At the r2SCAN level, cesium replacing barium (12-fold site) in Ta₂Ba₂O₇ (space group Cmcm) (1 of 8 replaced) shows a total magnetic moment per cell of 0.997 Bohr magnetons and a highest spin moment of any atom of 0.078 Bohr magnetons.
According to r2SCAN, antimony replacing selenium in MnCs₂Se₂ (space group Ibam) (1 of 12 replaced) (remark: not the ground state) has a total magnetic moment per cell of 29 Bohr magnetons and a highest spin moment of any atom of 4.450 Bohr magnetons.
At the r2SCAN level, gold replacing magnesium in magnesium pyrovanadate (space group C2/c) (1 of 8 replaced) shows a total magnetic moment per cell of 1 Bohr magnetons and a highest spin moment of any atom of 0.472 Bohr magnetons.
At the r2SCAN+D3(BJ)-ATM level, tantalum replacing zirconium (next to 4 S and 2 Se) in ZrSSe (space group Pm) (1 of 8 replaced) (remark: doubtful: the moment doesn't fit the electron count, so bands are partly filled on this k-mesh) shows a total magnetic moment per cell of 0.796 Bohr magnetons and a highest spin moment of any atom of 0.295 Bohr magnetons.
According to PBEsol, tantalum replacing calcium in monocalcium aluminate (space group P2₁/m) (1 of 4 replaced) has a total magnetic moment per cell of 1 Bohr magnetons and a highest spin moment of any atom of 0.646 Bohr magnetons.
At the mBEEF level, a neutral cesium-site vacancy in CdSrCs₂Cl₆ (space group Fm3̄m) (simulation box of 30 atoms) shows a total magnetic moment per cell of 0.998 Bohr magnetons and a highest spin moment of any atom of 0.064 Bohr magnetons.
According to HSE06+D3(BJ), P substituting for Si in CuSiO3 (space group Pmma) (25% P) (remark: not the ground state) has a total magnetic moment per cell of 3 Bohr magnetons.
At the PBEsol level, neutral interstitial rhodium in RhCsSe₂ (space group P3̄m1) (simulation box of 36 atoms) (remark: doubtful) shows a total magnetic moment per cell of 0.225 Bohr magnetons and a highest spin moment of any atom of 0.073 Bohr magnetons.